Computed values

| compound | symmetry | method | remark | energy of mixing from Ga2SnI6 and Al2SnI6 in the R3 structure [meV/atom] |
|---|---|---|---|---|
| AlGaSnI6 | R3 | PBEsol+D3(BJ) | doubtful: it includes the strain energy of another functional's geometry | -10.51 |